Q: What does DFT (r2SCAN) give for a (1 1 1) slab of NiCo2B2 [Cmmm]?
A: The work function is 5.10 eV.

Task: estimate the DFT (r2SCAN) result for a (1 0 0) slab of AlGa2Ru4Cr [I4/mmm].
Answer: work function 4.73 eV

Task: estimate the DFT (r2SCAN) result for a (1 1 1) slab of MnMo [Cmme].
Answer: work function 4.39 eV

Task: estimate the DFT (r2SCAN) result for a (0 6 1) slab of MAB phase manganese aluminum boride [Cmmm].
Answer: work function 4.39 eV

Task: estimate the DFT (PBEsol) result for the (21-30) surface of Zr3Ta2N4 [P63/mmc].
Answer: work function 3.26 eV

Q: What does DFT (r2SCAN) give for the (100) surface of TaFe2 [Fd-3m]?
A: The work function is 4.19 eV.

Task: estimate the DFT (r2SCAN) result for a (2 1 1) slab of Pt3Ge2 [Pnma].
Answer: work function 4.92 eV

Q: What does r2SCAN+rVV10 give for a (0 1 0) slab of C26H26O2N10S14 [P-1]?
A: The work function is 3.96 eV.

Task: estimate the DFT (r2SCAN) result for a (1 1 0) slab of CoLuC [P4/mmm].
Answer: work function 3.86 eV

Q: What does DFT (r2SCAN) give for the (111) surface of NpN2 [Fm-3m]?
A: The work function is 5.36 eV.

Task: estimate the DFT (r2SCAN) result for a (1 5 1) slab of Pt5NiCo3 [Cmcm].
Answer: work function 4.88 eV

Q: What does DFT (PBEsol) give for a (0 1 0) slab of CoFe3La2Ge4 [C222] (treated as non-magnetic)?
A: The work function is 2.13 eV.

Task: estimate the DFT (r2SCAN) result for a (10-10) slab of Fe9Si [R-3m].
Answer: work function 4.04 eV

Task: estimate the DFT (r2SCAN) result for the (103) surface of SmMoMnGe2 [P4/nmm].
Answer: work function 3.89 eV

Q: What does DFT (r2SCAN) give for a (1 1 1) slab of NiTi2B3 [Pmmm] (treated as non-magnetic)?
A: The work function is 4.37 eV.

Task: estimate the DFT (r2SCAN) result for the (10-11) surface of MnCu3Al4 [R-3m].
Answer: work function 3.92 eV

Task: estimate the DFT (r2SCAN) result for a (0 1 5) slab of CuMn2 [Immm].
Answer: work function 4.38 eV

Task: estimate the DFT (r2SCAN) result for a (0 0 1) slab of InPd14CoTh4 [C2/m].
Answer: work function 4.12 eV

Q: What does DFT (r2SCAN) give for the (001) surface of CoSe2 [Pbca]?
A: The work function is 4.76 eV.

Q: What does r2SCAN+rVV10 give for a (2 1 0) slab of GaFeMnTi [F-43m]?
A: The work function is 4.07 eV.

Task: estimate the DFT (PBEsol) result for the (102) surface of LaCr2Th2N6 [I4/mmm].
Answer: work function 3.25 eV

Task: estimate the DFT (r2SCAN) result for a (10-14) slab of TiKTe2 [R-3m].
Answer: work function 3.68 eV

Task: estimate the DFT (r2SCAN) result for a (10-14) slab of ordered Hf0.25Ti0.75 [R-3m].
Answer: work function 3.17 eV

Task: estimate the DFT (r2SCAN) result for a (1 3 0) slab of Fe4Nb4TaSi4 [I4/m].
Answer: work function 4.43 eV